Simulation summary

Calculations on Hf replacing Al in the Mo(110) / a-Al2O3 / Mo(110) stack with 6.2 O atoms per nm² in excess (2.3 Å from the electrode's outer plane at interface 1, at a site bonded to 5 O, 8.9×10¹³ per cm²) with GGA-PBEsol (remark: one site in one model) yield a Bader electron transfer from the defect to the electrode of 0.43 and a q_B(Hf), the net Bader charge of 2.43 e.
Calculations on La substituting for Si in a stack of a-HfO2 and a-SiO2 between TiN(001) electrodes, with 1.7 extra O per nm² (9.6 Å from the electrode's outer plane at interface 2 (with the amorphous SiO2) and 1.2 Å from the boundary between the oxides, in the amorphous SiO2, at a site bonded to 4 O, 8.6×10¹³ per cm²) with HSE (remark: one site in one model; the defect moves or rebonds away from this site) yield a Bader electron transfer from the defect to the electrode of -0.50, a closest-neighbor bond length of the La atom, to O of 2.110 Å and a q_B(La), the net Bader charge of 2.26 e.
Calculations on B interstitial in an Ru(0001)/amorphous Al2O3/Ru(0001) stack (1.5 Å from the electrode's outer plane at interface 1, 10.5×10¹³ per cm²) with LAK (remark: one site in one model) yield a Bader electron transfer from the defect to the electrode of 0.87 and a q_B(B), the net Bader charge of 1.48 e.